Simulation summary

H at the Σ5 (001) twist grain boundary in fcc Ir, interstitial, 2.71 solute atoms per nm²
functional: r2SCAN meta-GGA
nearest-neighbour H–Ir spacing (minimum): 1.86 angstrom
q_Bader(H solute): -0.11 e
solute-induced expansion normal to the boundary (relative to the clean boundary): 0.05 angstrom